* diopside-type CaGe₂MgO₆: GW (G0W0@r²SCAN) computed least direct gap 6.44 eV, quasiparticle weight at valence top 0.78, quasiparticle weight at conduction bottom 0.85, computed band gap with spin-orbit coupling 6.31 eV, computed least direct gap with spin-orbit coupling 6.44 eV
* Cm3Si2S8Br (C2/c): r2SCAN meta-GGA sizes of spin moments (with spin-orbit coupling, Cm) 6.60 μB, net spin moment (with spin-orbit coupling) 6.84 μB per formula unit
* PuCdPN (R-3m): r2SCAN meta-GGA quadrupole coupling size (N) 1.39 MHz, highest NQR line (N) 1.04 MHz
* orthorhombic F₄MgNi (Cmmm): r²SCAN+U largest spin moment within a sphere 1.76 μB
* tetragonal LaPo₂ (P4/nmm): HSE06 hybrid DFT computed band gap 0.00 eV
* orthorhombic Br₅Ca₂Rb (Immm): r²SCAN+rVV10 electron mass (along a) 0.57 m_e, electron mass (along b) 0.85 m_e, electron mass (along c) 1.1 m_e
* orthorhombic Ba₂NbO₆Sb (Pmmn): r2SCAN meta-GGA mean Bader charge (Ba) 1.62 e, mean Bader charge (Nb) 2.78 e, mean Bader charge (Sb) 1.94 e, mean Bader charge (O) -1.32 e
* Sr6FeN5 (P63/mcm): r2SCAN meta-GGA volume 20.6 Å³/atom